First-principles data

compound	symmetry	case	method	remark	result
amorphous multicomponent oxide with In, Ga and Zn cations in a mole ratio of 3:2:1	-	Ga atom (bonded to 4 O; 3.84 Å from the defect) at an O vacancy (charge 0; the missing O was bonded to 2 In, 1 Ga and 1 Zn; nearest metals Zn at 1.7 Å, Ga at 1.7 Å, In at 2.6 Å, In at 3.0 Å and In at 3.7 Å)	LAK on r²SCAN geometries	such values missed their lab check; a learned potential made the glass	nuclear quadrupole coupling constant C_Q of ⁷¹Ga -14.7 MHz
solid InF3	R-3c	etch reaction InF3(s) + Hacac(g) → InF2(acac)(g) + HF(g)	HSE06-D3(BJ)//r²SCAN+rVV10	only r2SCAN+rVV10 has a lab check's verdict	overall reaction energy per removed atom 2.38 eV